DFT results

| formula | space group | system | functional | remark | result |
|---|---|---|---|---|---|
| polar orthorhombic (Pca21) ZrO2 with La on 6.25% of the cation sites and Ta on 6.25% of the cation sites | - | (001) film at -2% biaxial strain, one quasi-random Zr28La2Ta2O64 cell, uniform polarization reversal through the tetragonal structure | HSE06 on r2SCAN+rVV10 geometries | not checked against measurements | barrier height for polarization switching 27.1 meV per formula unit |
| amorphous InGaZnO_x (In/Ga/Zn molar ratio 1/4/1) | - | O atom (bonded to 1 In and 2 Ga; 3.83 Å from the defect) at an O vacancy (charge +2; the missing O was bonded to 1 In and 2 Ga; nearest metals Ga at 2.6 Å, In at 2.6 Å, Ga at 2.8 Å, Ga at 3.0 Å and Ga at 3.2 Å) | r2SCAN | not checked against measurements; a learned potential made the glass; without the cell's charged background, about 0.2 eV higher per unit of positive charge; with the core hole its sign may differ | initial-state oxygen 1s core-electron binding energy minus its mean value in the film without defects 0.29 eV; O 1s BE shift (initial state only, same atom, defective minus pristine) -0.24 eV |
| the reaction SiBr2CH3* → SiBrCH3* + Br* on Si/Ti-terminated C54-TiSi2(131) (axes a < b < c) | - | - | RPBE//rev-vdW-DF2 | - | transition-state energy relative to the adsorbed reactant 0.04 eV |
| amorphous GaZnO_x (Ga/Zn = 1/2) | - | Zn atom (bonded to 4 O; 2.90 Å from the defect) at an O vacancy (charge 0; the missing O was bonded to 2 Ga and 2 Zn; nearest metals Ga at 1.5 Å, Zn at 1.5 Å, Ga at 1.9 Å, Zn at 2.9 Å and Ga at 3.5 Å) | r2SCAN | not checked against measurements; a learned potential made the glass; with the core hole its sign may differ | initial-state zinc 1s core-electron binding energy minus its mean value in the film without defects 0.44 eV; Zn 1s BE shift (initial state only, same atom, defective minus pristine) 0.06 eV |
| aqueous conversion of [HgBr(H2O)4]⁺ (distorted square pyramidal, singlet) to [HgBr(H2O)3]⁺ (tetrahedral, singlet) | - | equation balanced using liquid H2O | r2SCAN-D4/SMD//B3LYP-D4 with no outer waters | not checked against measurements | ΔG⦵ at 25 °C 5.2 kJ/mol |
| reaction CH3OH* → CH3* + OH* on Rh(111) precovered with 2.5 Me-amd per nm² | - | 1.57 nm² cell, Me-amd: N,N'-dimethylacetamidinate | r2SCAN+rVV10//rev-vdW-DF2 | the same calculation in rev-vdW-DF2 missed its lab check on clean surfaces' barriers; the barrier may be too high, as the path starts above the reactants' lowest state; the slab's lower magnetic state isn't used | transition-state energy relative to the adsorbed reactant 1.95 eV; reverse reaction barrier with respect to separately adsorbed products 2.33 eV; transition-state energy referenced to the vapour-phase reactant 1.13 eV |
| initially bare cubic TaN(100) with 1.3 N per nm² removed and 2 O put in place of each | - | removal of one surface atom as NO(g), 0.77 nm² surface cell | RPBE//r2SCAN+rVV10 | not checked against measurements; a rebuilt layer, which a real surface needn't reach; an upper bound; r2SCAN+rVV10's magnetism here may be an artefact; the starting surface has a lower form | energy of removal at the most favourable site found, using surface ligands where any are needed 7.74 eV |
| ZrSiO4 | I41/amd | La_Zr-Y_Zr pair, charge 0, spin 1, about C1 symmetry, nucleus: O with 1 Si at 1.62 Å, 1 Zr at 2.17 Å and 1 Y at 2.62 Å, 6.99 Å from the atom with the most spin | HSE06 | the defect's images may have set the spin's place | isotropic ¹⁷O HFCC -16.3 MHz; ¹⁷O anisotropic HFCC A_aniso (A∥ = A_iso + 2A_aniso) -39.5 MHz; nuclear quadrupole coupling constant of ¹⁷O -8.57 MHz; asymmetry parameter of the electric-field-gradient (EFG) tensor 0.79; Voronoi atomic spin population ρ 0.483 electrons; local s-channel spin population (PAW-sphere projection) 0.008 electrons |
| the gas-phase ion-pair formation e⁻ + NbO(OH)(OiPr)2 → Nb(OH)(OiPr)2⁺ + O⁻ + e⁻ | - | - | B2GP-PLYP-D3(BJ)//ωB97X-D3(BJ) | not checked against measurements | thermochemical threshold at 0 K 12.09 eV |
| Si4O5N2/Si(001) stack | - | interstitial H (charge -1; 0.1 Å into the amorphous Si4O5N2 from the interface; nearest its centre are H at 0.0 Å, Si at 1.5 Å and O at 2.4 Å) in a stack | PBEsol on HSE06 geometries | atoms' shifts narrowly missed their lab check; one small model of the interface | initial-state Si 2p binding energy shift due to the defect, for a single atom 3.2 Å from the defect centre -0.56 eV; initial-state Si 2p binding energy shift due to the defect, for a single atom 3.3 Å from the defect centre -0.16 eV; initial-state N 1s binding energy shift due to the defect, for a single atom 3.5 Å from the defect centre -0.24 eV; initial-state Si 2p binding energy shift due to the defect, for a single atom 4.0 Å from the defect centre -0.23 eV |
| monoclinic (P21/c) Hf0.5Zr0.5O2 with uncompensated vacancies on 1.56% of the O sites | - | clamped to the polar phase's (111) plane at -2% biaxial strain, in its own lowest orientation, one quasi-random Hf16Zr16O63 cell | r2SCAN | not checked against measurements; the monoclinic phase is strongly distorted | energy relative to the polar orthorhombic Pca2_1 film -1.4 meV per formula unit |
| wurtzite GaN | P63mc | Be on Ga's site next to a vacancy of Ga, charge -1, spin 3/2, about C1 symmetry, nucleus: Ga with 4 N at 1.92 to 1.95 Å, 5.23 Å from the atom with the most spin | PBEsol on HSE06 geometries | - | ⁶⁹Ga quadrupole coupling constant 9.40 MHz; Voronoi atomic spin population ρ -0.002 electrons |
| (101) surface of α-cristobalite SiO2 with a single-silanol density of 4.9 nm⁻² | - | C atom (bonded to H, 2 C and Al; one of 3 alike) of intact adsorbed Al(iPr)3, surface concentration Γ = 0.61 nm⁻² | r2SCAN+rVV10 | - | interatomic distance between bonded C and H atoms 1.10 Å; length of the shortest carbon–carbon bond 1.53 Å; longest C–C bond length 1.54 Å; interatomic distance between bonded C and Al atoms 1.99 Å; z coordinate relative to the highest non-hydrogen atom of the slab without adsorbate 2.9 Å |
| clean Ta(110) | - | ordered monolayer of the sulfonic acid C18H38O3S (R-SO3H → RSO3* + ½ H2, R = octadecyl), 4.35 molecules per square nanometre, with 1 in the computational cell | rev-vdW-DF2 | this kind of calculation missed its lab check | adlayer thickness from the outermost atom of the uncoated surface to that of the adsorbates, disregarding hydrogen 21.5 Å |
| interstitial H in amorphous In-Sn-Zn-O with an In:Sn:Zn atomic ratio of 3:1:2 | - | averaged over 5 sites surrounded by 2 In | HSE06 | a learned potential made the glass; not checked against measurements; in r2SCAN it would probably ionise first at some sites; a larger cell would probably lower r2SCAN's barrier at some sites | lowest single-jump barrier, M–H → M′–H, charge -1 0.97 eV |
| a Ga dangling bond (backed by two As and one O) near the interface of Al2O3 on cation-terminated In0.5Ga0.5As(001) | - | 0.5 Å into the In0.5Ga0.5As from interface 2, the lower cation-terminated (001) face of In0.5Ga0.5As against Al2O3, total charge 0, reaction: among the atoms of Ga-H + H′2, a step that breaks In-H and H-H and forms Ga-H, In-O and H-H | r2SCAN + transition-state theory with a kT/h prefactor | one path at one site in one model; a more direct path may be much lower; the reactants have a lower arrangement; not checked against measurements | log10 of the forward rate constant (s⁻¹) from the ZPE-corrected barrier at 125 °C 10.0; log10 of the forward rate constant (s⁻¹) from the ZPE-corrected barrier at 400 °C 11.4 |
| amorphous InZnO_x (In/Zn = 1/5) | - | O atom (neighbours Zn at 1.89 Å (which has 3 O), Zn at 1.95 Å (4 O), Zn at 2.10 Å (5 O), In at 2.19 Å (5 O)), quenched, defect-free, sample ID 6, 1 eV broadening applied, energy calibrant: measured ZnO peak | LAK with a full core hole on r2SCAN geometries | such values missed their lab check; a learned potential made the glass | oxygen K-edge XAS onset (0.25 Mb cross-section threshold) 531.77 eV; center of mass of the O K-edge XAS spectrum between 528 and 548 eV 538.57 eV; energy position of peak 1 of 4 in the O K-edge X-ray absorption near-edge structure 533.4 eV; O K-edge NEXAFS peak energy (2nd peak out of 4) 534.9 eV; energy of the 3rd of 4 peaks in the O K-edge XAS spectrum 537.5 eV; E_peak (O K-edge XAS, peak 4 of 4) 540.9 eV |
| hexagonal BN | - | Al_B-O_N pair, at the measured lattice, charge +1, atom: O with 2 B at 1.45 Å and 1 Al at 1.79 Å, part of the defect | PBEsol ΔSCF on r2SCAN geometries | such values missed their lab check | O 1s core-level binding energy shift relative to substitutional O on the N site in charge state +1 -1.03 eV |
| substrate-free ZrO2 film 6 cation layers thick, cut parallel to the (111) plane of the monoclinic P21/c crystal | - | clean, 1 Ge-for-Zr substitution per surface cell of 49 Å², dopants in the outermost cation layer | r2SCAN+rVV10 | not checked against measurements; includes a lasting rearrangement of the host; the k-mesh can miss a band edge | ionization energy of the surface near the dopants 7.35 eV; ionisation energy of the far face 6.95 eV; electron affinity (EA) at the face closest to the dopants 3.31 eV; surface electron affinity on the side of the slab furthest from the dopant atoms 2.91 eV; theoretical bandgap energy (counting any surface states) 4.04 eV |
| HfC | Fm-3m | vacancy-assisted Cr migration, substitutional on the Hf site, paired with V_Hf | r2SCAN | not checked against measurements; a lower path may be missing; activation energies built on it missed their lab check | 3D migration barrier 5.21 eV; highest saddle-point energy for solute jumps, relative to the most stable solute–vacancy pair 4.95 eV |
| the gas-phase reaction Sc(iPr)3 → Sc(iPr)2 + iPr | - | - | a collision-limit estimate on ωB97M(2)//PBE0-D3(BJ) | not checked against measurements | upper bound on log10(k∞/s⁻¹) at 400 °C -1.1 |
| InAlP2 | P-4m2 | Sc_Al defect, Δμ_i = 0 for all elements, relative to the elemental phases | r2SCAN with HSE06 band edges | not checked against measurements | formation energy with the Fermi level at midgap -0.59 eV; thermodynamically stable charge state at E_F = E_VBM + E_g/2 0.00 e |
| amorphous InZnO_x (In/Zn = 2/1) | - | O atom (bonded to 3 In and 1 Zn; 3.44 Å from the defect) at an O vacancy (charge 0; the missing O was bonded to 4 In; nearest metals In at 1.4 Å, In at 2.0 Å, In at 2.4 Å, In at 2.8 Å and Zn at 3.7 Å) | HSE06 on r2SCAN geometries | such values missed their lab check; a learned potential made the glass | oxygen-17 quadrupolar coupling C_Q -1.87 MHz |
| monoclinic HfO2 | P21/c | Ca_Hf-N_O pair, defect charge 0, S = 1/2, O position (3 × Hf, d_avg = 2.08 Å), ~C1 point symmetry | PBEsol on HSE06 geometries | - | total calcium spin population 0.03 electrons; total hafnium spin population 0.01 electrons; total nitrogen spin population 0.64 electrons; total oxygen spin population 0.32 electrons |